Simulation summary

Compound  Symmetry  Method  Result
tetragonal niobium manganese phosphide NbMn<sub>4</sub>P<sub>2</sub>  P4<sub>2</sub>/mnm  r2SCAN  enthalpy of formation -0.5 eV atom⁻¹
monoclinic nickel gold arsenide NiAuAs<sub>4</sub>  P2<sub>1</sub>/c  r2SCAN  density of states at the Fermi energy including spin-orbit interaction 0.45 per eV per atom
HfZr3W8  R3m  r2SCAN  ε″ (interband, 0.5 eV) 17; ε″ (interband, 0.75 eV) 23; ε″ (interband, 1 eV) 30; ε″ (interband, 1.25 eV) 31; ε″ (interband, 1.5 eV) 33; ε″ (interband, 2 eV) 32
monoclinic intermetallic Pt<sub>7</sub>Ag<sub>4</sub>  C2/m  r2SCAN  intraband plasma frequency 4.62 eV; rms Fermi velocity ⟨v_F²⟩^(1/2) 4.24 ×10⁵ m/s; ρλ 10.8 ×10⁻¹⁶ Ω m²; smallest principal plasma frequency 3.30 eV; largest intraband plasma frequency 6.10 eV; best-axis ρλ 6.37 ×10⁻¹⁶ Ω m²